When a Zn atom (bonded to 4 O at 1.93 to 1.96 Å) in amorphous In-Ga-Zn oxide (In:Ga:Zn = 2:2:1) (defect-free, quenched sample 8) is calculated with HSE06 on r2SCAN geometries (remark: such values missed their lab check; a learned potential made the glass), the electric quadrupole interaction constant C_Q(⁶⁷Zn) is -8.0 MHz.

When gaseous SiCl2 (name: silicon dichloride) is calculated with CCSD(T)//ωB97X-D3(BJ) (remark: not checked against measurements), the vertical electron affinity (VEA) is 0.89 eV and the VDE of the anion is 1.40 eV.

When *COOH → *CO2 + *H on theta-CuAl2(001) (Al-terminated) is calculated with r2SCAN+rVV10//rev-vdW-DF2 (remark: not checked against measurements), the reaction energy with each species adsorbed separately is -0.80 eV.

We ran r2SCAN+rVV10 on 1T-HfSe2 monolayer, free-standing, with one top-side Se point vacancy and one Mn atom (adatom site after deposition from below) (remark: this method missed its lab check) and found that its height above the mid-plane of the sheet is -1.72 Å.

When the HCOOH + Cl → HCOO + HCl reaction with all species adsorbed on Co(0001) is calculated with rev-vdW-DF2, the breaking O-H bond distance at the TS is 2.76 Å, the length of the forming H-Cl bond in the transition state is 1.30 Å, the magnitude of the TS imaginary frequency with the slab atoms held fixed is 181 1/cm, the net Bader charge on the adsorbate in the activated complex is -0.66 e and the ZPE correction to E_a,fwd is -0.12 eV.

We ran HSE06 on r2SCAN geometries on a Zn atom (bonded to 4 O; 2.94 Å from the defect) at interstitial H (charge +1; as a hydroxyl; nearest metals Zn at 2.5 Å, Zn at 2.6 Å, In at 2.8 Å, Zn at 2.8 Å and Zn at 2.9 Å) in amorphous multicomponent oxide with In, Ga and Zn cations in a mole ratio of 1:1:2 (remark: such values missed their lab check; a learned potential made the glass) and found that its electric quadrupole interaction constant C_Q(⁶⁷Zn) is -18.1 MHz.

When CH2NH2(ads) → CH2(ads) + NH2(ads) on TiSi(210) (Si termination, cell axes b < c < a) is calculated with harmonic transition-state theory on rev-vdW-DF2 (remark: this method missed its lab check on barriers), the log10 k_fwd (s⁻¹) at 200 °C is 4.0, the log10 k_fwd (s⁻¹) at 300 °C is 5.7, the log10 k_fwd (s⁻¹) at 400 °C is 6.9 and the lg(k_rev/s⁻¹) at 300 °C, site-normalised, unit coverages is -0.6.

When gaseous Zr(CH2tBu)Cl3⁺ (doublet, rearranged, cation of: trichloro(neopentyl)zirconium) is calculated with ωB97X-D3(BJ), the d_min(Zr–C) is 2.483 Å and the d_min(Zr–Cl) is 2.279 Å.

We ran LAK on r2SCAN geometries on an O atom (bonded to 1 In and 3 Ga; 2.55 Å from the defect) at an O vacancy holding two H (charge 0; as two H on metals; the missing O was bonded to 3 In and 1 Zn; nearest metals Zn at 1.9 Å, In at 2.2 Å, In at 2.2 Å, In at 2.3 Å and Ga at 3.1 Å) in amorphous InGaZnO4 (cooled at 3 K/ps) (remark: such values missed their lab check; a learned potential made the glass) and found that its C_Q(¹⁷O) is 2.36 MHz.

When the reaction Si2H6* → 2 SiH3* on Ni/Si-terminated NiSi(111) precovered with 2.6 Si per nm² (1.16 nm² cell) is calculated with RPBE//rev-vdW-DF2 (remark: not checked against measurements), the reaction energy with each species adsorbed separately is -0.98 eV.

When an In atom (bonded to 6 O; 2.98 Å from the defect) at interstitial H (charge -1; as a hydroxyl; nearest metals Zn at 2.4 Å, In at 2.4 Å, In at 2.8 Å, Zn at 3.0 Å and In at 3.0 Å) in amorphous In-Zn-O with In:Zn = 1:2 is calculated with r2SCAN meta-GGA (remark: not checked against measurements; a learned potential made the glass; it may ionize in a larger cell; metals trap two of the electrons, and in HSE06 such forms are almost never as stable as charge +1; without the cell's charged background, about 0.2 eV higher per unit of positive charge; with the core hole its sign may differ), the initial-state In 1s core-level shift (CLS) from the mean In binding energy in the defect-free film is -0.07 eV and the ΔE_B(In 1s, initial state) with respect to the same site in the defect-free cell is 0.12 eV.

When a N vacancy in AlN (charge 0, spin 1/2, about Cs symmetry, nucleus: Al with 4 N at 1.88 to 1.89 Å, 3.05 Å from the atom with the most spin) is calculated with DD-PBE0 on HSE06 geometries, the quadrupole coupling constant C_Q(²⁷Al) is 1.61 MHz and the local spin population from Voronoi analysis is 0.009 electrons.

We ran r2SCAN + Landauer transport on the MnP-type PtSi(010) / 4 atomic planes of hcp Ru(0001) / MnP-type PtSi(010) junction (layers named in order from the bottom, domain matching 3:16:3 in surface cells, strain within 3.1%, close-packed rows offset in azimuth by 8° then 8° relative to the preceding layer) (remark: this method missed its lab check on sharp joins of pure metals; an idealized interface; a lower structure may exist) and found that its specific resistance is 3.63 fΩ m², its 1 − T̄ (T̄ = mean electron transmission probability) is 60.6 % and its areal Landauer conductance is 0.1669 ×10¹⁵ S/m².

When an interstitial Ag atom in monoclinic HfO2 [#14] (M_tot = 1 μ_B at q = 0, M_tot = 0 μ_B at q = -1) is calculated with r2SCAN meta-GGA (remark: one charge is never the lowest (negative U); this method missed its lab check), the acceptor level (−/0) above E_v is 3.78 eV and the acceptor level (−/0) below E_c is 0.81 eV.

When Co on the Ga site in GaN is calculated with r2SCAN meta-GGA, the Q_Bader(Co), q = +2 is 1.31 e, the Q_Bader(Co), q = 0 is 1.35 e and the Q_Bader(Co), q = -1 is 1.11 e.

When the reaction Sc(CH3CH(CH2)CH3)I2* + H* → ScI2* + CH3CH(CH3)CH3* on Al/Sc-terminated Al3Sc(111) is calculated with RPBE//rev-vdW-DF2 (remark: this method puts whole depositions too far uphill), the reaction energy with each species adsorbed separately is -0.31 eV.

When Al diffusion by exchange with a vacancy in NbC [#225] (substitutional on the C site, paired with V_C) is calculated with RPBE on r2SCAN geometries (remark: not checked against measurements; the ideal crystal is unstable in this method; activation energies built on it missed their lab check), the migration energy for three-dimensional diffusion is 1.86 eV and the highest saddle-point energy for solute jumps, relative to the most stable solute–vacancy pair is 1.58 eV.

When the reaction MoO2(acac)2* → MoO(acac)2* + O* on Mo(321) (acac: acetylacetonate) is calculated with optB88-vdW//rev-vdW-DF2 (remark: the same calculation in rev-vdW-DF2 missed its lab check; the barrier may be far too high, as the path may not begin at the reactant's lowest pose), the activation energy from the adsorbed reactant is 1.37 eV and the E_TS relative to the gas-phase reactant is -5.17 eV.

When P on the Ge site in rutile GeO2 [#136] (defects of charge +1 at 1×10²⁰ cm⁻³, no scattering by free electrons or holes, mean over crystal directions) is calculated with PBEsol (partly with r2SCAN force constants) + T-matrix and Boltzmann transport (remark: the same calculation in r2SCAN missed its lab check on dopants that give free carriers), the κ_L (300 K, defect mass perturbation only) is 42.5 W m-1 K-1.

We ran r2SCAN meta-GGA on slip by 1/6[11-2] on (111) in GaSb [F-43m] (in the glide set, with 10×10²⁰ free electrons per cm³) (remark: not checked against measurements) and found that its unstable stacking-fault energy, relaxed only along the normal is 1109 mJ/m², its u_max/u_slip on the γ-line, with relaxation only perpendicular to the slip plane is 0.5, its maximum restoring stress, relaxation along the plane normal only is 14.59 GPa and its γ-surface energy at the full slip vector, atoms relaxed only perpendicular to the slip plane is 42.8 mJ/m².

We ran detailed balance with unit sticking on rev-vdW-DF2 on Al(N(CH3)2)3 adsorbed on Al/Co-terminated CoAl(110) (remark: this method missed its lab check on binding energies) and found that its log10 of the desorption rate constant in s⁻¹ at 200 °C is -7.6, its log10 of the desorption rate constant in s⁻¹ at 300 °C is -3.0 and its log10 of the desorption rate constant in s⁻¹ at 400 °C is 0.2.

When an interstitial Zn atom in cubic Dy2O3 is calculated with r2SCAN meta-GGA (remark: the spin is unsure; a lower state may be missing; 4f moments left out), the number of unpaired electrons in the +2 charge state is 0.0, the number of unpaired electrons in the 0 charge state is 0.0, the number of unpaired electrons in the -1 charge state is 1, the number of unpaired electrons in the -2 charge state is 0.0 and the m_loc(Zn), q = -1, PAW-sphere projection is 0.16 μB.

We ran HISS on a Ge dangling bond with two Ge and one Si back-bond near the SiO2/Si0.25Ge0.75(001) interface, the Si0.25Ge0.75 relaxed (0.5 Å into the Si0.25Ge0.75 from interface 2, total charge +1, reaction: Ge-H + H on an anion → bare Ge + H2) (remark: one path at one site in one model; the same calculation in HSE06 missed its lab check) and found that its forward barrier height is 0.78 eV, its activation energy for the reverse reaction, E_a,r is 0.48 eV and its energy of the final state relative to the initial state is 0.30 eV.

We ran RPBE ΔSCF on r2SCAN+rVV10 geometries on a Si atom (in CH3Cl2Si; bonded to C and 2 Cl, and to Ru of the surface) of reacted SiMeCl3 (split into CH3Cl2Si (on Ru) and Cl (on Ru)) on bare Ru(0001) surface (0.99 nm⁻² coverage) (remark: its lab check passed, but had no case like this; other products may be lower) and found that its Si 2p3/2 core-electron binding energy (CEBE) from E_F on a scale anchored to one measured line is 100.82 eV.

When the reaction SiMe2(nOct)(NMe2) → SiMe2(nOct)* + NMe2* (SiMe2(nOct)(NMe2) = (dimethylamino)dimethyl(octyl)silane) on pristine Cu(111) (slab cell with a surface area of 1.48 nm²) is calculated with optB88-vdW//r2SCAN+rVV10 (remark: r2SCAN+rVV10 missed its lab check on barriers; crowded by its periodic images), the activation barrier from the adsorbed state is 1.94 eV and the energy of the transition state with respect to the separated reactants is 0.27 eV.

When LiCa2Si3 [#58] (after r2SCAN structural relaxation, unit cell with c < a < b) is calculated with LAK + Boltzmann transport with a constant mean free path (remark: the same calculation in r2SCAN missed its lab check; so anisotropic that a polycrystal's value can lie far from the mean; numerically unsure, as it hardly conducts in one direction), the 295 K Hall concentration (unsigned, from the mean Hall coefficient) is 0.493 ×10²² cm⁻³.

We ran r2SCAN+rVV10 on Pca2₁ Hf0.5Zr0.5O2 with 3.12% Sr on cation sites, compensated by vacancies on 1.56% of O sites (Zr16Hf15SrO63 SQS (one configuration), (001) film, in-plane strain -1% biaxial, single domain, long axis labelled 1, polarization axis labelled 3 with its sense taken from the fluorite parent) (remark: not checked against measurements) and found that its C44 is 91 GPa, its C55 is 92 GPa and its C66 is 128 GPa.

When w-GaN:B with B at 16.7% of cation sites ((0001) thin film under -3% biaxial strain, one quasirandom Ga40B8N48 supercell) is calculated with GGA-PBEsol (remark: not checked against measurements), the static dielectric constant perpendicular to c at fixed strain is 9.47 and the clamped static relative permittivity along the c axis is 11.84.

When the loss of O⁻ from WOS2 on gas-phase electron attachment to leave neutral WS2 is calculated with r2SCAN-D4//ωB97X-D3(BJ) (remark: not checked against measurements; a ground state's spin is unsure), the thermochemical onset at 0 K is 5.15 eV.

When a Ga atom (with a share of the trapped electrons; neighbours O at 1.86, 1.89 and 1.90 Å; nearest metal In at 2.59 Å; 1.49 Å from the defect) at an O vacancy (charge 0; the missing O was bonded to 2 In and 1 Ga; nearest metals Ga at 1.5 Å, In at 1.8 Å, Zn at 3.2 Å, In at 3.3 Å and Zn at 3.4 Å) in amorphous multicomponent oxide with In, Ga and Zn cations in a mole ratio of 5:1:6 is calculated with HSE06 on r2SCAN geometries (remark: such values missed their lab check; a learned potential made the glass; includes a lasting rearrangement of the glass; the sign means little, as η is near 1), the NQCC C_Q for Ga-71 is 12.2 MHz and the quadrupolar asymmetry parameter η_Q is 0.86.

When Ru(EtCp)2 adsorbed on hydroxylated anatase TiO2(001), with 4.7 terminal OH per nm² (molecular adsorption, coverage 0.78 nm⁻²) is calculated with ωB97M-V//r2SCAN+rVV10 (remark: not checked against measurements; the real surface's reconstruction is left out), the E_slab+ads − E_slab − E_ads,free is -1.09 eV.

When one Cl2 molecule in hydrogenated amorphous silicon carbon nitride (SiCN:H) with 21 at.% H (model composition Si46N32C26H28) (energetically preferred site in one glass model, centered 2.6 Å from the nearest atom of the unperturbed network, closest approach Cl–H at 2.38 Å) is calculated with PBE0-D3(BJ) on r2SCAN+rVV10 geometries (remark: not checked against measurements; the glass is a bond-switching model; for the intact gas, which may also react with the glass), the gas insertion energy E_ins (w.r.t. the free gas, negative for binding) is -0.62 eV.